Q: What does TASK on r2SCAN geometries give for Mo-doped ZnO (P63mc, 6.25% of Zn sites substituted, 2.6×10²¹ cm⁻³) (periodic array of neutral dopants, undoped r2SCAN lattice, site symmetry m, no SOC) (remark: not checked against measurements; another form is close in energy, and other methods may prefer it; dopant states pin the Fermi level, so the carrier count is an estimate)?
A: The mean energy of the lowest majority-spin Mo d level in the conduction band (above the valence band edge) is 2.12 eV, the bottom of the lowest majority-spin Mo d level in the conduction band (above the valence band edge) is 1.36 eV, the top of the lowest majority-spin Mo d level in the conduction band (above the valence band edge) is 3.70 eV, the filling of the lowest majority-spin Mo d level in the conduction band is 91 % and the share on Mo of the lowest majority-spin Mo d level in the conduction band is 69 %.